[DD-r²SCAN + one-dimensional multiphonon theory with HSE06 coupling] InGaZnO4 (space group #10), Ir on the Ga site, cation-ordered structure, total magnetic moment 0 μB for q = +2 and 1 μB for q = +1 (remark: a lower electronic state was found; such values missed their lab check badly, and real capture can be far faster): direct multiphonon capture cross-section at 300 K (hole capture at charge +1) = 2.4e-19 cm²
[ωB97M-V/SMD//B3LYP-D4] the aqueous cleavage of the Ga-O bond of Ga(OH)2(H2O)-OIn(OH)2(H2O) (a cluster model of an oxide of In, Ga, Zn or Sn, such as IGZO or ITO) by HF2⁻, 3 further explicit waters, etchant at 1 mol/L, a path on which the metal first binds the new group (remark: this method missed its lab check; no saddle was found, so a constrained structure stands in for it; includes the metal's uptake of water; the metal may hold too few waters; forms with a further bridge, which can be much lower, were left out): electronic energy of the third transition state relative to the separated reactants (Ga-O breaks) = -108.9 kJ/mol
[r²SCAN] amorphous ternary oxide containing indium and zinc in a mole ratio of 1 to 3, Zn atom (neighbours O at 1.98, 2.04, 2.09 and 2.35 Å; nearest metal Zn at 2.76 Å; 1.94 Å from the defect) at an O vacancy (charge +1; the missing O was bonded to 1 In and 3 Zn; nearest metals Zn at 1.9 Å, Zn at 1.9 Å, Zn at 2.5 Å, In at 2.6 Å and In at 3.3 Å) (remark: a learned potential made the glass; it may ionize in a larger cell; this form is never the stable one in HSE06): net s spin on the atom (in its PAW sphere) = 0.042 electrons, net p spin on the atom (in its PAW sphere) = 0.029 electrons, net d spin on the atom (in its PAW sphere) = 0.002 electrons
[RPBE on rescaled r²SCAN geometries] Rh (space group #225), free-standing [111] nanowire (d = 0.8 nm), 24 atoms/cell: largest atomic magnetic moment = 0.50 μB, lowest atomic magnetic moment (negative if opposed to the largest) = 0.03 μB, net sum of the atomic magnetic moments (per 24-atom cell) = 6.22 μB
[r²SCAN+rVV10//rev-vdW-DF2] decomposition of surface-bound CH3CH2CH to surface-bound CH3CH2C and hydrogen adatom on Co(0001) (remark: not checked against measurements): reaction energy (each species adsorbed separately) = -0.49 eV
[rev-vdW-DF2] step N2H4* + Cl* → NH2NH* + HCl* on Ru(0001) with a preadsorbed Cl coverage of 6.9 nm⁻², surface cell area 1.02 nm² (remark: the barrier may be too high, as the path starts above the reactants' lowest state): N-H distance in the transition state (breaking bond) = 2.26 Å, H-Cl distance in the transition state (forming bond) = 1.30 Å, magnitude of the transition state's imaginary frequency (rigid slab) = 268 cm-1, net Bader charge on the adsorbate in the transition state = -0.17 e, zero-point correction to the forward barrier = -0.20 eV
[r²SCAN+rVV10] Al3O3N (amorphous), reaction Al-N + H2O → Al-OH + H-N of one molecule with one Al-N bond, at one 1.87 Å bond picked for a low transition state, with the attacked Al bonded to 2 O and 2 N, and the leaving N to 4 Al at angles of 82°, 110° and 156° to the bond, in the product (remark: a learned potential made the glass; other bonds change too): distance from the attacked Al to the leaving N = 2.51 Å, distance from the attacked Al to the molecule's O = 1.86 Å, distance from the molecule's O to the transferred H = 2.04 Å, distance from the leaving N to the transferred H = 1.02 Å
[HSE] diamond-cubic Ge (space group #227), substitutional Ag impurity (remark: a charge may not be stable; a further charge may be stable; this method missed its lab check): highest stable charge = 1 e, lowest stable charge = -2 e